Calculated properties

1. HfZrTiN3 (hafnium zirconium titanium nitride) [P3m1], (11-20) face, d_slab = 7.8 Å: DFT (PBEsol) surface energy 2.94 J/m²
2. delafossite PdCoO2 [R-3m], (11-20) surface, 7.0 Å film: SevenNet-0 (machine-learned potential) surface energy 0.66 J/m²
3. γ-Nb4N3 [I4/mmm], (100) face, d_slab = 4.4 Å: DFT (PBEsol) surface energy 1.76 J/m²
4. WGeSi [Cmcm], (010) face, d_slab = 8.1 Å: DFT (PBE) surface energy 1.77 J/m²
5. ordered Al0.5In0.5 [P4/mmm], (101) face, d_slab = 7.7 Å: PET-OMat-S (machine-learned potential) surface energy 0.30 J/m²
6. ordered HgSe0.5Te0.5 [P3m1], (11-20) face, d_slab = 9.1 Å: PET-MAD-S 1.6 (machine-learned potential) surface energy 0.15 J/m²
7. Pt-Cu compound PtCu [P-6m2], (11-20) face, d_slab = 4.1 Å: PET-MAD-S 1.6 (machine-learned potential) surface energy 2.07 J/m²
8. TiPtSi2 (titanium platinum silicide) [Pmn2_1], (100) face, d_slab = 7.1 Å: DFT (PBEsol) (remark: doubtful: it includes the strain energy of another functional's geometry) surface energy 1.55 J/m²
9. AlN (aluminum nitride) [F-43m], (110) face, d_slab = 7.8 Å: PBEsol+D3 (remark: doubtful: it includes the strain energy of another functional's geometry) surface energy 2.84 J/m²
10. TiBi2AlO6 [R-3], (11-20) surface, 5.5 Å film: DFT (PBEsol) surface energy 0.59 J/m²
11. In2SbBi [P2_1/m], (010) face, d_slab = 9.7 Å: DFT-LDA (remark: doubtful: it includes the strain energy of another functional's geometry) surface energy 0.55 J/m²
12. Pb4SnSe5 [I4/mmm], (100) surface, 4.3 Å film: SevenNet-l3i5 (machine-learned potential) surface energy 0.15 J/m²
13. Ta-W compound TaW6 [C2/m], (001) face, d_slab = 7.0 Å: DFT (PBEsol) surface energy 4.10 J/m²
14. Co-Fe compound CoFe [Imma], (010) face, d_slab = 5.9 Å: PET-OMat-S (machine-learned potential) surface energy 2.37 J/m²
15. CdPbO2 (cadmium lead oxide) [P2_1/m], (010) face, d_slab = 8.0 Å: DFT (PBE) (remark: doubtful: it includes the strain energy of another functional's geometry) surface energy 0.37 J/m²
16. ordered W0.5Mo0.5 [Cmmm], (010) face, d_slab = 4.4 Å: rev-vdW-DF2 surface energy 3.22 J/m²
17. ordered Hf0.5Ti0.5O2 [Pc], (010) face, d_slab = 4.7 Å: DFT (PBE) (remark: doubtful: it includes the strain energy of another functional's geometry) surface energy 0.83 J/m²
18. ordered Ta0.5Nb0.5Al3 [C2/m], (010) face, d_slab = 7.7 Å: r2SCAN meta-GGA (remark: doubtful: it includes the strain energy of another functional's geometry) surface energy 2.19 J/m²
19. ordered In0.5Ga0.5P [R-3m], (11-20) face, d_slab = 5.7 Å: PET-OMat-S (machine-learned potential) surface energy 0.59 J/m²
20. GaAl2P3 (gallium aluminum phosphide) [P3m1], (11-20) face, d_slab = 5.8 Å: AM05 (remark: doubtful: it includes the strain energy of another functional's geometry) surface energy 0.98 J/m²
21. GaAlO3 [R3c], (11-20) surface, 9.9 Å film: PBEsol+D3 (remark: doubtful: it includes the strain energy of another functional's geometry) surface energy 2.24 J/m²
22. Cu3Au-type HfRh3, (111) face, d_slab = 6.8 Å: PET-OMat-S (machine-learned potential) surface energy 1.99 J/m²
23. Pt-Ni compound PtNi3 [P4/mmm], (110) face, d_slab = 3.7 Å: EAM (force field) surface energy 2.28 J/m²
24. ordered Mg0.25Zn0.75O [R-3m], (11-20) face, d_slab = 4.6 Å: r2SCAN meta-GGA (remark: doubtful: it includes the strain energy of another functional's geometry) surface energy 2.07 J/m²